DFT results

GaLa3NiS7 (P6_3, #173) was studied in r2SCAN shifted to the HSE06 gap, where its direct absorption onset at α = 1 μm⁻¹ equals 3.06 eV, its calculated offset of the absorption onset above the band gap equals 0.14 eV, its direct absorption onset at α = 10 μm⁻¹ equals 3.13 eV, its direct absorption coefficient at 589 nm equals 0.00 per μm and its ideal PCE at 0.5 μm absorber thickness (direct transitions only) equals 3.6 %.
Within r2SCAN+U shifted to the HSE06 gap, AgCa2Ni2O12V3 (I4_1/acd, #142) is found to have a direct absorption onset at α = 1 μm⁻¹ of 3.64 eV, a calculated offset of the absorption onset above the band gap of 0.08 eV, a direct absorption onset at α = 10 μm⁻¹ of 4.23 eV, a direct absorption coefficient at 589 nm of 0.00 per μm and an ideal PCE at 0.5 μm absorber thickness (direct transitions only) of 0.8 %.